Computed values

compound, symmetry, theory, enthalpy of formation [eV per atom]
Mn5CdSe, P4/mmm, MACE-MPA-0 (machine-learned potential), 0.28